{"compound": "β-zirconium monosilicide", "space_group": "Cmcm", "method": "HSE12s", "min. optical phonon freq. at Γ (imag. as negative) [cm^-1]": 163.8}